Computed values

r²SCAN predicts that a Zn atom (bonded to 4 O at 1.93 to 2.02 Å) in amorphous Ga-Zn oxide (Ga:Zn = 1:2) (defect-free, quenched sample 3) (remark: such values missed their lab check; a learned potential made the glass) has a quadrupole coupling C_Q of ⁶⁷Zn of 25.0 MHz and a field-gradient asymmetry η of 0.20. r²SCAN predicts that a Zn atom (bonded to 4 O; 3.75 Å from the defect) at an O vacancy (charge +2; the missing O was bonded to 4 Zn; nearest metals Zn at 1.5 Å, Zn at 1.9 Å, Zn at 2.8 Å, Zn at 2.9 Å and Zn at 3.0 Å) in non-crystalline In-Zn oxide of metal composition In:Zn = 1:3 (remark: such values missed their lab check; a learned potential made the glass; includes a lasting rearrangement of the glass) has a quadrupole coupling C_Q of ⁶⁷Zn of -13.8 MHz and a field-gradient asymmetry η of 0.54. HSE06 on r²SCAN geometries predicts that a Zn atom (bonded to 5 O at 1.90 to 2.44 Å) in non-crystalline In-Zn oxide of metal composition In:Zn = 1:2 (pristine structure from quench run 7) (remark: such values missed their lab check; a learned potential made the glass) has a quadrupole coupling C_Q of ⁶⁷Zn of -15.0 MHz. HSE06 on r²SCAN geometries predicts that a Zn atom (bonded to 4 O; 3.92 Å from the defect) at an O vacancy holding one H (charge -1; as H on metal; the missing O was bonded to 1 Ga and 3 Zn; nearest metals Ga at 1.6 Å, Zn at 1.8 Å, Zn at 2.1 Å, Zn at 2.7 Å and Ga at 3.2 Å) in non-crystalline Ga-Zn oxide of metal composition Ga:Zn = 1:5 (remark: such values missed their lab check; a learned potential made the glass; metals trap two of the electrons, and in HSE06 such forms are almost never as stable as charge +1; the sign means little, as η is near 1) has a quadrupole coupling C_Q of ⁶⁷Zn of -23.2 MHz. HSE06 on r²SCAN geometries predicts that a Zn atom (bonded to 4 O; 3.18 Å from the defect) at an O vacancy (charge 0; the missing O was bonded to 1 In and 3 Zn; nearest metals Zn at 1.7 Å, Zn at 1.9 Å, Zn at 2.0 Å, In at 2.6 Å and Zn at 3.1 Å) in non-crystalline In-Zn oxide of metal composition In:Zn = 1:5 (remark: such values missed their lab check; a learned potential made the glass; it may ionize in a larger cell; the sign means little, as η is near 1) has a quadrupole coupling C_Q of ⁶⁷Zn of -11.2 MHz. r²SCAN predicts that a Zn atom (bonded to 4 O; 3.97 Å from the defect) at an O vacancy holding one H (charge +1; as H on metal; the missing O was bonded to 2 Ga and 1 Zn; nearest metals Ga at 1.5 Å, Ga at 2.1 Å, Zn at 2.3 Å, Ga at 3.3 Å and Ga at 3.4 Å) in amorphous Ga-Zn oxide (Ga:Zn = 1:1) (remark: such values missed their lab check; a learned potential made the glass) has a quadrupole coupling C_Q of ⁶⁷Zn of -26.0 MHz and a field-gradient asymmetry η of 0.48. HSE06 on r²SCAN geometries gives a Zn atom (bonded to 4 O; 3.72 Å from the defect) at interstitial H (charge -1; as a hydroxyl; nearest metals Ga at 2.4 Å, Ga at 2.4 Å, Ga at 2.6 Å, Ga at 2.9 Å and Ga at 3.0 Å) in non-crystalline Ga-Zn oxide of metal composition Ga:Zn = 2:1 (remark: such values missed their lab check; a learned potential made the glass; metals trap two of the electrons; includes a lasting rearrangement of the glass) a quadrupole coupling C_Q of ⁶⁷Zn of 33.9 MHz.